When a nearest-neighbor C(N)–Ge(Al) pair in wurtzite AlN (charge -1, spin 1/2, about Cs symmetry, nucleus: Al with 4 N at 1.88 to 1.90 Å, 5.23 Å from the atom with the most spin, mean of 2 alike) is calculated with DD-PBE0 on HSE06 geometries (remark: this charge is never the stable one), the ²⁷Al nuclear quadrupole coupling constant (NQCC) is 1.94 MHz and the atomic spin population (Voronoi partitioning) is 0.003 electrons.